Calculated properties

Ir<sub>3</sub>Se<sub>2</sub>Te<sub>4</sub> (space group C2/m, monoclinic), uniaxially strained by -1.5% along [100] | v2-sregTM | density of states within about 0.2 eV of the Fermi energy 0.184 states/eV per atom
Ir<sub>2</sub>Pd<sub>2</sub>SbAs (space group P4mm, tetragonal) | BLYP | density of states within about 0.2 eV of the Fermi energy 0.144 states/eV per atom
Pt<sub>5</sub>Cu<sub>2</sub>Ni intermetallic (space group R-3m, rhombohedral) | PBEsol | density of states within about 0.2 eV of the Fermi energy 1.131 states/eV per atom | degree of spin polarisation around E<sub>F</sub> -4.48 % | maximum site-projected spin moment 0.470 μB
Sc<sub>3</sub>VRu<sub>4</sub> intermetallic (space group R-3m, rhombohedral), ε<sub>biax</sub> = +0.75% in the (0001) plane | PBEsol | density of states within about 0.2 eV of the Fermi energy 0.577 states/eV per atom | strain-induced change in total energy 1.282 meV atom⁻¹ | mean biaxial stress (tension positive) 2.017 GPa
ZrGe<sub>2</sub> (zirconium digermanide) (space group P4/nmm, tetragonal) | OFR2 | density of states within about 0.2 eV of the Fermi energy 0.819 states/eV per atom | relative energy vs. the P6222 polymorph 137.4 meV atom⁻¹
Pd<sub>2</sub>In<sub>3</sub> intermetallic (space group P-3m1, trigonal), ε<sub>biax</sub> = +2.4% in the (0001) plane | TASK | density of states within about 0.2 eV of the Fermi energy 0.271 states/eV per atom
Sn<sub>3</sub>Si<sub>6</sub>C (space group Imm2, orthorhombic) | PBEsol (remark: doubtful: the k-mesh, or the interpolation on it, may be too coarse) | density of states within about 0.2 eV of the Fermi energy 0.134 states/eV per atom
Ta<sub>4</sub>Ag intermetallic (space group I4/m, tetragonal) | LDA | density of states within about 0.2 eV of the Fermi energy 0.853 states/eV per atom
TaPtS<sub>2</sub>Se<sub>2</sub> (space group Pm, monoclinic) | LDA | density of states within about 0.2 eV of the Fermi energy 0.522 states/eV per atom
L12 Fe<sub>3</sub>Ga, uniaxially strained by -0.75% along [111] | WC | density of states within about 0.2 eV of the Fermi energy 0.496 states/eV per atom | average band velocity magnitude at E<sub>F</sub> 2.770 10⁵ m/s | degree of spin polarisation around E<sub>F</sub> -20.15 % | maximum site-projected spin moment 2.335 μB [measured: unstrained Fe3Ga (Fm-3m): ordered moment 2.18 μB (for Fe, 298 K, site D)]
AlNb2Mo (space group Fm-3m) | rSCAN | density of states within about 0.2 eV of the Fermi energy 1.048 states/eV per atom | average band velocity magnitude at E<sub>F</sub> 3.040 10⁵ m/s
NbCoSn intermetallic (space group P-62m, hexagonal) | PBEsol | density of states within about 0.2 eV of the Fermi energy 0.919 states/eV per atom